Simulation summary

| Crystal | Space group | System | Method | Lowest zone-center optical phonon frequency (negative if imaginary) [cm-1] |
|---|---|---|---|---|
| Sn2GePb | P3m1 | - | PBE | 22.78 |
| 3C-SiC | F-43m | +1% (001) biaxial strain | PBEsol | 775.6 |
| ScN | P6_3mc | with the lattice vectors of InN | LDA | 171.3 |
| HfSnS4 | R-3m | - | SevenNet-0 (machine-learned potential) | 55.31 |
| AlB2-type TiB2 | - | -1% (11-20) biaxial strain | PBEsol | 531.9 |
| wurtzite ZnO | P6_3mc | ε_[11-20] = -1%, uniaxial | Tersoff (force field) | 99.43 |
| ordered AlP0.25Sb0.75 | P-4m2 | - | SevenNet-0+D3(BJ) (machine-learned potential) | 49.87 |
| BiSbS3 | - | nanosheet | MACE-MPA-0 (machine-learned potential) | 43.65 |
| rock-salt TiN | Fm-3m | -4.5% biaxial strain in the (001) plane | revPBE | 419.8 |
| CuPt-ordered InGaSb2 | R3m | -2.25% biaxial strain in the (0001) plane, other dimensions held | PBE | 32.29 |
| Y3Sc4N7 | Cm | - | PET-OMAD-S (machine-learned potential) | 145.7 |
| C15 ScAl2 | - | +4.5% (001) biaxial strain, out-of-plane dimension fixed | r2SCAN | 149.6 |
| ErZrC2 | R-3m | - | SevenNet-0 (machine-learned potential) | 141.6 |
| TiNbAl6 | P4/mmm | - | PBEsol | 158.7 |
| Cs2CuInI6 | Fm-3m | - | PBE | -26.94 |
| CuAu-ordered Ga0.5In0.5P | - | +1.6% (001) biaxial strain | PBEsol | 80.67 |